amorphous SiO2 of ordinary density, built by bond switching, reaction Si-O + HCl → Si-Cl + H-O of one molecule with one Si-O bond, at one 1.62 Å bond picked as typical, with the attacked Si bonded to 4 O, and the leaving O to 2 Si at an angle of 156° to the bond | r2SCAN on r2SCAN+rVV10 geometries (remark: not checked against measurements; the glass is a bond-switching model) | pre-reaction complex (PRC) formation energy from the free gas molecule and the empty glass host: -0.17 eV
a-Zn2SiO4, reaction Zn-O + H2 → Zn-H + H-O of one molecule with one Zn-O bond, at one 3.4 Å bond picked for a low transition state, with the attacked Zn bonded to 3 O, and the leaving O to 1 Si and 1 Zn at angles of 107° and 120° to the bond | PBE0-D3(BJ) on r2SCAN+rVV10 geometries (remark: not checked against measurements; a learned potential made the glass; other bonds change too; the search is unsure in glasses with a metal; counted from a lower form of the glass) | pre-reaction complex (PRC) formation energy from the free gas molecule and the empty glass host: -0.11 eV